Computed values

formula, method, nearest surface Co distance from adsorbate Al [Å], shortest Al(adsorbate)–Al(surface) bond length [Å], intramolecular Al–C bond length of the adsorbed species [Å], length of the longest C-C bond within the adsorbed species [Å]
Al(CH3CH(CH2)CH3) adsorbed on Al/Co-terminated CoAl(110), rev-vdW-DF2, 2.37, 2.78, 1.98, 1.54